{"formula": "tetragonal zircon BiVO4", "sg": "I41/amd", "case": "Si on V's site, in the growth that favours it most", "xc": "r²SCAN with HSE06 band edges", "remark": "further charges may be stable", "formation energy (charge +1, Fermi level at VBM) [eV]": 2.36, "formation energy (charge 0, Fermi level at VBM) [eV]": 1.75, "formation energy (charge -1, Fermi level at VBM) [eV]": 2.13}
{"formula": "BaMg5As4", "sg": "P-3m1, trigonal", "case": "Mg on the Ba site (Mg(Ba)), growth conditions most conducive to defect formation", "xc": "r²SCAN with HSE06 band edges", "formation energy (charge +2, Fermi level at VBM) [eV]": 1.53, "formation energy (charge 0, Fermi level at VBM) [eV]": 0.53}
{"formula": "SrSn2Cl6·5H2O", "sg": "C2/c", "case": "Sb on Sn's site, in equilibrium with the phases into which the crystal would decompose", "xc": "r²SCAN+rVV10 with HSE06 band edges", "formation energy (charge +1, Fermi level at VBM) [eV]": -1.40, "formation energy (charge 0, Fermi level at VBM) [eV]": 1.29, "formation energy (charge -1, Fermi level at VBM) [eV]": 3.79, "formation energy (charge -2, Fermi level at VBM) [eV]": 7.10, "formation energy (charge -3, Fermi level at VBM) [eV]": 10.53}
{"formula": "Sr3BiN", "sg": "Pm-3m, cubic", "case": "Bi self-interstitial (Bi(i)), growth conditions most conducive to defect formation", "xc": "r²SCAN+rVV10 with HSE06 band edges", "formation energy (charge +1, Fermi level at VBM) [eV]": 4.06, "formation energy (charge -1, Fermi level at VBM) [eV]": 4.43}
{"formula": "Sr2GaAlSe5", "sg": "Cmc21", "case": "Ga on Sr's site, site 4a at 0 0.12 0.38, in the growth that favours it most", "xc": "r²SCAN+rVV10 with HSE06 band edges", "remark": "further charges may be stable", "formation energy (charge +1, Fermi level at VBM) [eV]": 0.29, "formation energy (charge 0, Fermi level at VBM) [eV]": 1.57, "formation energy (charge -1, Fermi level at VBM) [eV]": 2.49}
{"formula": "tetragonal PbTiO3", "case": "N on the O site (N(O)), growth environment most conducive to this defect, lattice site 2c (0.5, 0, 0.35)", "xc": "r²SCAN with HSE06 band edges", "formation energy (charge +3, Fermi level at VBM) [eV]": 1.41, "formation energy (charge +2, Fermi level at VBM) [eV]": 1.74, "formation energy (charge 0, Fermi level at VBM) [eV]": 3.24, "formation energy (charge -1, Fermi level at VBM) [eV]": 3.87}
{"formula": "tetragonal LiBO2", "case": "B vacancy (V(B)), growth conditions most conducive to defect formation", "xc": "r²SCAN with HSE06 band edges", "formation energy (charge -3, Fermi level at VBM) [eV]": 14.35}
{"formula": "Ba5V3O12F apatite", "case": "F vacancy (Vac(F)), growth conditions most conducive to defect formation", "xc": "r²SCAN with HSE06 band edges", "formation energy (charge +1, Fermi level at VBM) [eV]": -3.99, "formation energy (charge 0, Fermi level at VBM) [eV]": 0.56, "formation energy (charge -1, Fermi level at VBM) [eV]": 5.65}
{"formula": "SrCuScSe2S", "sg": "Cmcm", "case": "Mg on Cu's site, in the growth that favours it most", "xc": "r²SCAN with HSE06 band edges", "remark": "further charges may be stable", "formation energy (charge +1, Fermi level at VBM) [eV]": -0.05, "formation energy (charge 0, Fermi level at VBM) [eV]": 1.54}
{"formula": "CaZr2TeO8", "sg": "Cmmm", "case": "N on O's site, site 4j at 0 0.28 0.5, in the growth that favours it most", "xc": "r²SCAN with HSE06 band edges", "formation energy (charge +1, Fermi level at VBM) [eV]": 3.28, "formation energy (charge 0, Fermi level at VBM) [eV]": 4.33, "formation energy (charge -1, Fermi level at VBM) [eV]": 6.69}
{"formula": "La2Zr2O7", "sg": "Fd-3m", "case": "interstitial H, in the growth that favours it most", "xc": "r²SCAN with HSE06 band edges", "remark": "further charges may be stable", "formation energy (charge +1, Fermi level at VBM) [eV]": -1.96, "formation energy (charge -1, Fermi level at VBM) [eV]": 4.61}
{"formula": "Sr3Ga4O9", "sg": "P-1, triclinic", "case": "La on the Sr site (La(Sr)), most favourable growth environment for this defect, position 2i, (x, y, z) = (0.06, 0.05, 0.19)", "xc": "r²SCAN with HSE06 band edges", "remark": "further charges may be stable", "formation energy (charge +1, Fermi level at VBM) [eV]": -3.29}